When ordered Hf1.5Ti0.5Pt3 (Amm2, no. 38) is calculated with r²SCAN, the mean Ti–neighbor distance (14 nearest neighbors) is 3.008 angstrom.